Simulation summary

PtNiAgAl3 (P4mm) by MACE-MPA-0 (machine-learned potential) (remark: doubtful: it relaxed to a cell whose proportions differ from the given one's by over 8%) => formation energy from the elements -0.55 eV atom⁻¹